First-principles data

[LAK on r2SCAN geometries] amorphous InGaZnO4 of low density (5.24 g/cm³), Zn atom (bonded to 4 O; 3.80 Å from the defect) at interstitial H (charge +1; as a hydroxyl; nearest metals In at 2.6 Å, In at 2.7 Å, Ga at 3.0 Å, Ga at 3.1 Å and Zn at 3.1 Å) (remark: such values missed their lab check; a learned potential made the glass): ⁶⁷Zn C_Q = 16.8 MHz